Computed values

[r²SCAN+D3(BJ)] GaAl2P2As in P3m1, Pb-for-Al substitution (next to 3 As and 1 P), sublattice concentration 1/8 (remark: doubtful: the moment doesn't fit the electron count, so bands are partly filled on this k-mesh): total magnetic moment per cell = 0.667 μ_B, highest spin moment of any atom = 0.069 μ_B
[PBE] half-Heusler TiPtSn in F-43m, Sc substituting for Ti, 1 in 8 (remark: doubtful): total magnetic moment per cell = 0.388 μ_B, highest spin moment of any atom = 0.059 μ_B
[r²SCAN] Cd4Zn2S3Se3 in P3m1, Br substituting for S (next to 1 Cd and 3 Zn), 1 in 9 (remark: doubtful: the moment doesn't fit the electron count, so bands are partly filled on this k-mesh): total magnetic moment per cell = 0.556 μ_B, highest spin moment of any atom = 0.030 μ_B
[LDA] Cd8Se3Te5 in Pm, In-for-Cd substitution (site 6 of 8), doped with 6.25% indium (remark: doubtful): total magnetic moment per cell = 0.291 μ_B, highest spin moment of any atom = 0.050 μ_B
[PBE] BaTiO3 (barium titanium oxide) in Cmm2, neutral missing O atom (5-fold site), biaxially strained by +2.4% in the (110) plane, cell of 40 atoms (remark: doubtful: the moment doesn't fit the electron count, so bands are partly filled on this k-mesh): total magnetic moment per cell = 1.77 μ_B, highest spin moment of any atom = 0.253 μ_B
[r²SCAN] ZnAl6SiN8 in Pm, neutral Al vacancy (site 1 of 4), 32-atom cell: total magnetic moment per cell = 3 μ_B, highest spin moment of any atom = 0.577 μ_B
[LDA] O3-NaCrO2, neutral missing Cr atom, supercell of 28 atoms (remark: not the ground state): total magnetic moment per cell = 15 μ_B, highest spin moment of any atom = 2.619 μ_B
[optB88-vdW] CdS (cadmium sulfide) in I-4m2, Mn-for-Cd substitution, +2% equibiaxial strain parallel to (001), Mn doping level 25%: total magnetic moment per cell = 5 μ_B, highest spin moment of any atom = 4.489 μ_B
[PBE] Hf2TiVO8 (hafnium titanium vanadium oxide) in Pm, neutral missing Hf atom (site 2 of 2), supercell of 24 atoms (remark: doubtful): total magnetic moment per cell = 1.997 μ_B
[PBE] MgMnF4 in Cmmm, neutral Mg-on-Mn antisite, 24-atom cell: total magnetic moment per cell = 15 μ_B, highest spin moment of any atom = 4.585 μ_B
[HSE06] cubic BP, Be-for-B substitution, sublattice concentration 1/27 (remark: doubtful): total magnetic moment per cell = 0.250 μ_B, highest spin moment of any atom = 0.014 μ_B
[PW91] Ta3NbO10 (tantalum niobium oxide) in Amm2, neutral missing Ta atom (site 1 of 3), supercell of 28 atoms: total magnetic moment per cell = 5.001 μ_B, highest spin moment of any atom = 0.819 μ_B
[PBE] Sc4InN5 (scandium indium nitride) in I4/m, Mn-for-Sc substitution, sublattice concentration 1/12 (remark: doubtful: the moment doesn't fit the electron count, so bands are partly filled on this k-mesh): total magnetic moment per cell = 2.445 μ_B, highest spin moment of any atom = 2.622 μ_B
[PBEsol] In3GaP4 (indium gallium phosphide) in P1, neutral missing In atom (site 2 of 3), supercell of 32 atoms (remark: doubtful): total magnetic moment per cell = 0.358 μ_B, highest spin moment of any atom = 0.064 μ_B
[r²SCAN] HfSnSi2O8 in I-4m2, B-for-Si substitution (site 1 of 2), doped with 25% boron: total magnetic moment per cell = 1 μ_B, highest spin moment of any atom = 0.154 μ_B
[PBEsol] H6AlO4Cl in C2/c, neutral Cu interstitial defect, supercell of 48 atoms: total magnetic moment per cell = 1 μ_B, highest spin moment of any atom = 0.235 μ_B
[r²SCAN] MgCdZn4O6 in P3m1, Mn substituting for Zn (site 2 of 4), 6.25% Mn: total magnetic moment per cell = 5 μ_B, highest spin moment of any atom = 4.434 μ_B
[LDA] Pb2Sc2Se5 (lead scandium selenide) in P-3m1, P-for-Se substitution (next to 3 Sc), sublattice concentration 1/20 (remark: doubtful: the moment doesn't fit the electron count, so bands are partly filled on this k-mesh): total magnetic moment per cell = 0.778 μ_B, highest spin moment of any atom = 0.474 μ_B
[SCAN] Al3InN4 in P-43m, neutral N vacancy, 32-atom cell: total magnetic moment per cell = 1 μ_B, highest spin moment of any atom = 0.069 μ_B
[PBEsol] Mg2CdZnTe4 (magnesium cadmium zinc telluride) in P3m1, Sb-for-Cd substitution, sublattice concentration 1/4 (remark: doubtful: the moment doesn't fit the electron count, so bands are partly filled on this k-mesh): total magnetic moment per cell = 0.770 μ_B, highest spin moment of any atom = 0.202 μ_B
[PBE] ilmenite-type LiNbO3, Pb-for-Li substitution, sublattice concentration 1/8: total magnetic moment per cell = 1 μ_B, highest spin moment of any atom = 0.340 μ_B
[PBEsol] GaAl2N3 in Cm, Zn substituting for Ga (site 1 of 2), 1 in 6 (remark: doubtful: the moment doesn't fit the electron count, so bands are partly filled on this k-mesh): total magnetic moment per cell = 0.554 μ_B, highest spin moment of any atom = 0.074 μ_B
[LDA] LiH2OBr in Cmcm, neutral missing Li atom (2-fold site), supercell of 40 atoms (remark: doubtful: the moment doesn't fit the electron count, so bands are partly filled on this k-mesh): total magnetic moment per cell = 0.630 μ_B, highest spin moment of any atom = 0.060 μ_B
[r²SCAN+D3(BJ)-ATM] AlGaN2 in P-4m2, neutral Al vacancy, 32-atom cell (remark: doubtful: the cell, or its vacuum, may be too small for this result): total magnetic moment per cell = 1 μ_B, highest spin moment of any atom = 0.354 μ_B
[LAK] Mg4GeSnO8 in P3m1, Ag-for-Mg substitution (site 2 of 2), sublattice concentration 1/8: total magnetic moment per cell = 1 μ_B, highest spin moment of any atom = 0.476 μ_B
[PBEsol] MgZnO2 in R-3m, Li substituting for Zn, 1 in 8 (remark: doubtful: the moment doesn't fit the electron count, so bands are partly filled on this k-mesh): total magnetic moment per cell = 0.730 μ_B, highest spin moment of any atom = 0.093 μ_B
[PBE] CdGa4As4Se in Cm, neutral Cd-on-Ga antisite (site 1 of 4), 30-atom cell (remark: doubtful): total magnetic moment per cell = 0.005 μ_B, highest spin moment of any atom = 0.000 μ_B
[PBEsol] SnSi4C5 in R3m, In-for-Si substitution (site 3 of 4), sublattice concentration 1/16 (remark: doubtful: the moment doesn't fit the electron count, so bands are partly filled on this k-mesh): total magnetic moment per cell = 0.556 μ_B, highest spin moment of any atom = 0.070 μ_B
[LDA+SOC] ceria (CeO2) in Fm-3m, N substituting for O, 25% N: total magnetic moment per cell = 0.994 μ_B, highest spin moment of any atom = 0.586 μ_B
[vdW-DF-cx] Al4Se3S in P3m1, Si-for-Al substitution (site 2 of 4), sublattice concentration 1/16 (remark: doubtful): total magnetic moment per cell = 0.109 μ_B, highest spin moment of any atom = 0.019 μ_B
[r²SCAN+rVV10] HfSn3O8 (hafnium tin oxide) in Pmmm, Ga-for-Sn substitution (site 2 of 3), sublattice concentration 1/6: total magnetic moment per cell = 0.926 μ_B, highest spin moment of any atom = 0.129 μ_B
[rVV10] graphite (C) in P6_3/mmc, neutral vacancy (site 2 of 2), supercell of 48 atoms (remark: doubtful): total magnetic moment per cell = 0.224 μ_B, highest spin moment of any atom = 0.060 μ_B